Compound  System  Theory  Remark  Distance from the attacked S to the leaving S [Å]  Distance from the attacked S to the molecule's attacking H [Å]  Distance from the molecule's attacking H to the transferred H [Å]  Distance from the leaving S to the transferred H [Å]
non-crystalline GeS2  reaction S-S + H2 → S-H + H-S of one molecule with one S-S bond, at one 2.06 Å bond picked for a low transition state, for a low product and as typical, with the attacked S bonded to 1 S and 1 Ge, and the leaving S to 1 S and 1 Ge at an angle of 101° to the bond, in the product  r2SCAN+rVV10  a learned potential made the glass  3.60  1.35  2.71  1.35